Calculated properties

crystal  symmetry  system  functional  remark  result
β-N₄Si₃  -  Sc_Si  HSE06  a further charge may be stable; not checked against measurements  highest stable charge 0.00 e
2H-Se₂W  No. 194  Ge_W  DD-RSH-CAM  a lower state may be missing  highest stable charge 1 e
α-As₂Te₃  No. 12  F_Te, Wyckoff position 4i, 3-fold coordinated by As, average bond length 2.82 Å  r2SCAN+rVV10 with HSE06 band edges  this method missed its lab check  highest stable charge 1 e; lowest stable charge -1 e
alpha-GeSe  Pnma  Mg on Ge's site  r2SCAN+rVV10 with HSE06 band edges  a charge may not be stable; the carriers may be the host's own; a further charge may be stable  highest stable charge 0.00 e
AlN  -  vanadium dopant on an Al site  r2SCAN with HSE06 band edges  this method missed its lab check  highest stable charge 2 e; lowest stable charge -1 e
InSb  -  Naᵢ  r2SCAN+rVV10 with HSE06 band edges  a lower state may be missing; this method missed its lab check  highest stable charge 1 e; lowest stable charge 0.00 e
ordered Ge₀.₂₅Si₀.₇₅  No. 115  Mo_Ge, atomically ordered alloy  r2SCAN with HSE06 band edges  a charge may not be stable; a further charge may be stable; this method missed its lab check  highest stable charge 0.00 e; lowest stable charge -1 e
OH substituting for Te in freestanding monolayer 2H-MoTe₂  -  -  HSE06  -  highest stable charge 1 e; lowest stable charge -1 e
Dy2O3  Ia-3  Mo on Dy's site, on the 8a site with 6 O neighbours at a mean 2.28 Å  r2SCAN with HSE06 band edges  -  highest stable charge 3 e
diamond (C)  -  Sn_C  DD-RSH-CAM  -  highest stable charge 1 e; lowest stable charge 0.00 e
YAl3N4  Cm  Ti on Y's site, an ordered alloy  r2SCAN with HSE06 band edges  a further charge may be stable; this method missed its lab check  highest stable charge 1 e; lowest stable charge 0.00 e
2H-MoSe₂  -  Br_Se  HSE06  this method missed its lab check  highest stable charge 1 e
Si2ON2  Cmc21  Ir on Si's site  DD-RSH-CAM  the carriers may be the host's own; a charge may not be stable  highest stable charge 2 e
monoclinic Ga₂O₃  -  Feᵢ  HSE06  a lower state may be missing; a charge may not be stable; the carriers may be the host's own; a further charge may be stable; this method missed its lab check  highest stable charge 4 e
zinc-blende GaAs  F-43m  Rh on Ga's site  r2SCAN with HSE06 band edges  -  highest stable charge 1 e
2H-WS2  P63/mmc  Ge on W's site  DD-RSH-CAM  -  highest stable charge 0.00 e; lowest stable charge -2 e
wurtzite CdSe  -  P_Cd  DD-RSH-CAM  a further charge may be stable  highest stable charge 3 e; lowest stable charge 0.00 e
α-AlF₃  -  Moᵢ  r2SCAN with HSE06 band edges  a lower state may be missing; the carriers may be the host's own; a charge may not be stable  highest stable charge 4 e
rhombohedral Sb₂Te₃  -  H_Te, Wyckoff position 6c, coordinated by 3 Sb at an average distance of 3.00 Å  r2SCAN+rVV10 with HSE06 band edges  a lower state may be missing; a charge may not be stable; a further charge may be stable; this method missed its lab check  highest stable charge 1 e
Al₇BN₈  No. 8  C_N, chemically ordered alloy, host site 2a with 1 B/3 Al coordination, d_avg = 1.83 Å  HSE06  not checked against measurements  highest stable charge 3 e; lowest stable charge -1 e
c-BN  -  Tiᵢ  HSE06  a lower state may be missing; this method missed its lab check  highest stable charge 4 e; lowest stable charge -1 e
rutile (O₂Ti)  -  Agᵢ  r2SCAN with HSE06 band edges  a further charge may be stable; a lower state may be missing  highest stable charge 3 e; lowest stable charge 0.00 e
O₆Pb₂TiZr  No. 160  Cᵢ  DD-RSH-CAM  a lower state may be missing; a further charge may be stable; this method missed its lab check  highest stable charge 4 e; lowest stable charge -2 e
cubic O₃Sc₂  No. 206  Pᵢ  r2SCAN with HSE06 band edges  a lower state may be missing  highest stable charge 5 e